DFT (r2SCAN) run on non-crystalline In-Zn oxide of metal composition In:Zn = 1:2, 11 O atoms (those within 4 Å of the defect) at an O vacancy (charge 0; the missing O was bonded to 1 In and 2 Zn; nearest metals Zn at 1.6 Å, Zn at 1.6 Å, In at 1.9 Å, Zn at 3.3 Å and Zn at 3.4 Å) (remark: not checked against measurements; a learned potential made the glass) finished: average O 1s XPS binding-energy shift (initial-state approximation, referenced to the same atoms without the defect) = 0.01 eV
rev-vdW-DF2 run on Rh(cod)Cp adsorbed on Rh(211) precovered with 7.9 NH per nm², 1.78 nm² cell, cod: 1,5-cyclooctadiene finished: longest Rh-C bond length in the adsorbate = 2.30 Å, max. C-C bond length (adsorbate) = 1.54 Å
hybrid DFT (HSE06) run on O on the N site of a two-Si-coordinated N dangling bond near the Si2N2O/Si(001) interface, at a depth of 3.2 Å in amorphous Si2N2O from interface 2 (remark: one site in one model; shallow levels aren't counted) finished: most stable charge state over the full Si bandgap = 0.00 e
r2SCAN+rVV10 run on octafluorocyclobutane adsorbed on bare InP(110), molecularly adsorbed at 0.68 per nm² finished: shortest nonbonded F···In distance between adsorbate F and surface In = 2.89 Å, largest Δd(C-F) on adsorption = 0.016 Å
DD-PBE0 on HSE06 geometries run on monoclinic HfO2 (space group P21/c), Zr on Hf's site next to Zr on Hf's site, charge -1, spin 1/2, about C1 symmetry, nucleus: Hf with 7 O at 2.04 to 2.26 Å, 3.56 Å from the atom with the most spin (remark: hardly checked against measurements for such a metal; the isotropic part lacks core polarization) finished: ¹⁷⁷Hf isotropic hyperfine parameter a_iso = 9.10 MHz, ¹⁷⁷Hf anisotropic hyperfine parameter b (A∥ = a + 2b) = -0.32 MHz
DD-r2SCAN run on 4H-silicon carbide (space group No. 186), P(Si)–Cl(C) center, most favourable atomic arrangement for each defect charge (remark: not checked against measurements) finished: lowest eigenvalue of the elastic dipole tensor in charge state +1, with the Fermi level at the VBM (positive for lattice expansion) = 13.5 eV, intermediate principal component of the defect elastic dipole in charge state +1, Fermi energy at the valence-band maximum, positive for a defect that expands the host = 16.3 eV, P_max(q = +1, EF = E_VBM), largest eigenvalue of the elastic dipole tensor (positive = expansion) = 19.9 eV
LAK ΔSCF on r2SCAN geometries run on non-crystalline In-Zn oxide of metal composition In:Zn = 2:1, In atom (neighbours O at 2.09, 2.16, 2.19, 2.23 and 2.32 Å; H at 1.87 Å; nearest metal In at 3.00 Å; 1.87 Å from the defect) at interstitial H (charge -1; as H on metal; nearest metals In at 1.9 Å, In at 1.9 Å, In at 2.5 Å, In at 3.1 Å and In at 3.4 Å) (remark: not checked against measurements; a learned potential made the glass; the structure isn't a minimum in HSE06; usually not the lowest form at this charge; includes a lasting rearrangement of the glass; without the cell's charged background, about 0.2 eV higher per unit of positive charge) finished: In 3d chemical shift in binding energy, referenced to the average of all In sites in the defect-free film = -0.01 eV
PBEsol ΔSCF on r2SCAN+rVV10 geometries run on hydroxylated (010) surface of β-Ga2O3 with OH densities of 5.8 nm⁻² (terminal) and 5.8 nm⁻² (bridging), F atom (bonded to Mo; F-Mo 1.83 Å; one of 2 alike) of intact adsorbed MoF6, coverage = 0.73/nm2 (remark: not checked against measurements; at best metastable, as a reacted form is lower; a bond of the surface opens; less sure, as electrons probably drifted into a level that the hole pulls down) finished: F 1s XPS chemical shift referenced to the F atom bonded to Mo in the free MoF6 molecule = -2.55 eV
RPBE on r2SCAN+rVV10 geometries run on a shorted capacitor of wurtzite AlN (0001) between Ru(0001) electrodes, 8 cation planes thick, hcp Ru strained to fit the film, abrupt single-domain model, with 1/3 H added for each outermost cation at its top interface, at the top electrode (remark: the same calculation in r2SCAN+rVV10 missed its lab check; sensitive to the k-mesh; includes any change in the interface's bonding) finished: switching-induced shift of the electron injection barrier (P away from minus toward the electrode) = -0.04 eV
optB88-vdW//rev-vdW-DF2 run on CHCHN/CoSi2(110) with mixed Co/Si termination (remark: the same calculation in rev-vdW-DF2 missed its lab check) finished: formation energy taking CH4(g), NH3(g) and H2(g) as reference states = 1.85 eV
DFT (r2SCAN) run on amorphous InGaZnO_x (In/Ga/Zn molar ratio 1/3/6), Zn atom (bonded to 4 O; 2.11 Å from the defect) at an O vacancy (charge +2; the missing O was bonded to 4 Zn; nearest metals Zn at 2.1 Å, Zn at 2.6 Å, Zn at 2.8 Å, Zn at 2.9 Å and Ga at 3.5 Å) (remark: not checked against measurements; a learned potential made the glass; without the cell's charged background, about 0.2 eV higher per unit of positive charge; with the core hole its sign may differ) finished: Zn 1s BE shift (initial state only) vs. mean Zn BE of the defect-free film = 0.78 eV, Zn 1s binding energy shift without final-state effects, relative to the same atom in the absence of the defect = 0.95 eV
LAK on r2SCAN geometries run on amorphous InGaZnO_x (In/Ga/Zn molar ratio 2/1/3), O atom (bonded to 2 In and 1 Ga; 1.49 Å from the defect) at interstitial H (charge +1; as a hydroxyl; nearest metals Zn at 2.4 Å, Zn at 2.5 Å, In at 2.5 Å, Ga at 2.7 Å and In at 2.7 Å) (remark: such values missed their lab check; a learned potential made the glass; includes a lasting rearrangement of the glass) finished: ¹⁷O QCC (C_Q) = 2.08 MHz
transition-state theory with Eckart tunneling on CCSD(T)//ωB97X-D3(BJ) run on ligand-exchange pathway from ZrF4 + BCl3 to ZrClF3 + BCl2F in the gas phase (remark: not checked against measurements; overstated, as the saddle lies below the reactants; its basis overbinds saddles with such heavy atoms, so the barrier is probably too low) finished: log10 k_HPL at 100 °C (k in cm³/molecule/s) = -12.5, log10 k_HPL at 200 °C (k in cm³/molecule/s) = -12.8, log10 k_HPL at 300 °C (k in cm³/molecule/s) = -12.9, log10 k_HPL at 400 °C (k in cm³/molecule/s) = -13.0
HSE06 ΔSCF on r2SCAN+rVV10 geometries run on hydroxylated wurtzite ZnO(0001), with 5.6 bridging OH per nm², O atom (in C4H9O; bonded to C, and to 2 Zn of the surface) of the adsorbed product of the step OH* + tBuOH → OtBu* + H2O, coverage 0.92 per nm² (remark: the slab has an unscreened polarization field; the slab's own field lowers the top's lines by roughly 0.2 eV against the substrate's; the product may have lower forms) finished: O 1s binding energy (referenced to the vacuum level of the adsorbate-free surface, calibrated to one measured line) = 533.92 eV, O 1s core-level shift with respect to the substrate line = 0.81 eV
LAK on r2SCAN geometries run on Cd-substituted InAlP2 (P-4m2, 6.25% of In atoms replaced, dopant density 6.8×10²⁰ cm⁻³), ordered-alloy model without spin-orbit coupling, periodic arrangement of neutral dopant atoms, undoped bulk r2SCAN cell dimensions (remark: not checked against measurements) finished: calculated host Eg without dopants = 2.322 eV
PBEsol on HSE06 geometries run on wurtzite aluminum nitride (space group No. 186), Ge(Al)–Ca(Al) center, charge +1, spin 1/2, about C1 symmetry, nucleus: Al with 4 N at 1.86 to 1.90 Å, 1.9 Å from the atom with the most spin, the lower in isotropic coupling's size of 2 such (remark: the isotropic part lacks core polarization) finished: ²⁷Al Fermi contact coupling A_iso = -19.7 MHz, ²⁷Al dipolar hyperfine coupling b (A∥ = a_iso + 2b) = 0.44 MHz
DD-r2SCAN run on wurtzite gallium nitride, V(N)–Mn(Ga) center, total magnetic moment 4 μB for q = +1 and 5 μB for q = 0, metastable configuration at q = +1 finished: (+1/0) thermodynamic transition level above the valence band edge = 0.99 eV, (+1/0) thermodynamic transition level below the conduction band edge = 2.70 eV
DFT (r2SCAN) run on non-crystalline In-Zn oxide of metal composition In:Zn = 1:5, Zn atom (bonded to 4 O at 1.92 to 2.02 Å) (the higher in coupling of 2 such), non-defective cell, melt-quench realization 5 (remark: such values missed their lab check; a learned potential made the glass) finished: nuclear quadrupole coupling constant C_Q of ⁶⁷Zn = -14.7 MHz, electric field gradient asymmetry parameter = 0.88
DFT (r2SCAN) run on As on Ga's site with added H near the interface of Al2O3 on As-terminated In0.5Ga0.5As(001), 2.3 Å into the In0.5Ga0.5As from interface 1, the upper As-terminated (001) face of In0.5Ga0.5As against Al2O3 (remark: one site in one model; this method missed its lab check) finished: As-H bond length, charge state +1 = 1.511 Å, ν̃_harm(As-H), charge state +1 = 2116 cm-1, anharmonic As–H stretch-mode frequency at charge state +1 = 2008 cm-1, harmonic As-D stretching-mode wavenumber in the +1 charge state = 1506 cm-1, anharmonic ν(As-D), q = +1 = 1452 cm-1
a mean-field microkinetic model on RPBE//rev-vdW-DF2 (worse than guessing on published processes) run on thermal ALD of CuAl2 on Al/Cu-terminated θ-CuAl2(101) from [Cu(iPr-amd)]2, then Al(CH3)3, doses: 10 Pa for 2 s then 100 Pa for 10 s, with 5 s purges, iPr-amd: N,N'-diisopropylacetamidinate (remark: this model missed its lab check; growth from the precursor alone may be false; the precursor already loosens a ligand as it lands; the model has no sink for the precursor's carbon, so any that stays limits growth; saturation is unsure, as dense layers rebuild the surface; no growth of CuAl2, with solid C favoured; that may be false, as this functional puts deposition too far uphill; not yet steady) finished: net Al GPC at 100 °C = 0.00 atoms/nm², net Cu GPC at 100 °C = 0.0093 atoms/nm²
ωB97M-V/SMD//B3LYP-D4 run on wet-etch step in which HF2⁻(aq) cleaves the Zn-O bond of Zn(OH)(H2O)2-OZn(OH)(H2O)2 (a cluster standing in for IGZO, ITO or another oxide of In, Ga, Zn or Sn), 3 added explicit waters, c(etchant) = 1 mol/L, via initial addition of the new group to the metal (remark: this method missed its lab check; the metal has fewer neighbors than in many solids, so may react far more easily than its film; the metal may hold too few waters; ωB97M-V's barriers on metals are below measured ones; forms with a further bridge, which can be much lower, were left out) finished: Gibbs free energy of activation ΔG‡ at 25 °C for the greatest climb from the reactants or any previously reached minimum = 40.3 kJ mol⁻¹, lg(k/s⁻¹) per bond from Eyring theory at 25 °C and c(etchant) = 1 mol/L = 5.7
r2SCAN+rVV10 run on bare Si(001) slab with the (2×1) reconstruction, band of the wag of GeH2 bonded to Ge (mixed with the rock of GeH2 bonded to Ge; the lower in wavenumber of 2 such; one mode per cell) at the reacting site after the step Ge2H6(g) → Ge2H5* + H* (at the two atoms of one dimer (bare Si and bare Ge)), cell area 2.4 nm² (remark: the product may have lower forms) finished: band position (harmonic approximation) = 482 cm-1, harmonic wavenumber with deuterium substituted for hydrogen = 346 cm-1
harmonic transition-state theory on optB88-vdW//rev-vdW-DF2 run on the reaction SiH3CH3* → SiH2CH3* + H* on Ru/Si-terminated CsCl-type RuSi(110) precovered with 2.1 tmm per nm², 0.97 nm² cell, tmm: trimethylenemethane (remark: the same calculation in rev-vdW-DF2 missed its lab check on clean surfaces' barriers; it may split as it lands) finished: log10 kf(200 °C) in s⁻¹ = 9.2, log10 kf(300 °C) in s⁻¹ = 9.9, log10 kf(400 °C) in s⁻¹ = 10.3
optB88-vdW//rev-vdW-DF2 run on elementary step COOH* → CO* + OH* on HfN(100) with mixed Hf/N termination (remark: not checked against measurements) finished: reaction energy with each species adsorbed separately = -0.75 eV
transition-state theory on r2SCAN+rVV10 run on Ge(111) with each top-layer Ge atom bearing one H, reaction Ge-H* + AlMe3 → Ge-AlMe2* + CH4 (ligand exchange on a hydrogen-ended surface), 1.25 nm² surface cell (remark: not checked against measurements) finished: log10 of the rate coefficient in s⁻¹ for crossing the barrier out of the adsorbed state at 300 °C = 4.6, log10 of the rate coefficient in s⁻¹ for crossing the barrier out of the adsorbed state at 400 °C = 5.7
r2SCAN+rVV10 run on monoclinic (P21/c) HfO2 with N on 3.12% of the anion sites and compensating vacancies on 1.56% of the O sites, clamped to the polar phase's (001) plane at -2% biaxial strain, in its own lowest orientation, Hf32O61N2 cell finished: mean net Bader charge of Hf = 2.70 e, mean net Bader charge of N = -1.75 e, mean net Bader charge of O = -1.36 e
r2SCAN+rVV10 run on H/WC(0001) (W-terminated, clean), single adatom finished: d_min(adatom–W) at the lowest-energy adsorption site = 1.97 Å, height above the topmost atom of the clean surface at the most stable adsorption site = 1.00 Å, Bader charge at the most stable site = -0.58 e, abs(μ_spin) on the adatom (Hirshfeld, lowest site) = 0.00 μ_B
r2SCAN on HSE06 geometries run on C (space group Fd-3m), Mg on C's site next to O on C's site, charge +2, spin 1, about C3v symmetry, nucleus: C with 4 C at 1.53 to 1.55 Å, 2.33 Å from the atom with the most spin, mean of 6 alike (remark: in a test radical the isotropic part was over 25% off the all-electron value) finished: isotropic ¹³C hyperfine coupling constant = 11.9 MHz, anisotropic ¹³C HFC A_aniso (A∥ = A_iso + 2A_aniso) = 2.66 MHz
r2SCAN+rVV10 run on (10-10) surface of β-Si3N4 terminated by NH2 (4.5 nm⁻²) and NH (4.5 nm⁻²), etch step (*N)SiF3 + HCl(g) → *NH + SiClF3(g) (HCl breaking the last Si-N back bond; once the site has reacted with 2 HF; the site also has a dative bond to *NH2), 1.32 nm² surface cell finished: outward surface dipole change per cell from before to after the step, with any gas-phase product removed = 0.27 e Å
DFT-PBEsol run on α-cristobalite SiO2(101) with 4.9 single silanols per nm², band of the antisymmetric C-H stretch of CH2 bonded to two C (one mode per cell) at the reacting site before the step O-Ru(EtCp)* + N2H4 → O-Ru(NHNH2)* + EtCpH (earlier: Ru(EtCp)(dmpd) binds at O-H and loses dmpd as Hdmpd; dmpd = 2,4-dimethylpentadienyl), 1.6 nm² cell (remark: not checked against measurements; another conformer than in r2SCAN+rVV10) finished: infrared intensity per cell for polarization perpendicular to the surface = 1.9 km/mol
RPBE on r2SCAN geometries run on Sb on Ta's site in amorphous Ta4N, mean over sites (remark: not checked against measurements; a learned potential made the glass) finished: substitutional formation energy referenced to bulk Sb and bulk Ta = 1.40 eV
harmonic transition-state theory on rev-vdW-DF2 run on reaction HI* → H* + I* on Ru(0001) precovered with 1.9 (MeCp) per nm², surface cell area 1.59 nm² (remark: this method missed its lab check on clean surfaces' barriers; any barrier to entering the layer is left out) finished: log10 of the reactive sticking coefficient at 300 °C, neglecting site blocking by the layer = 0.0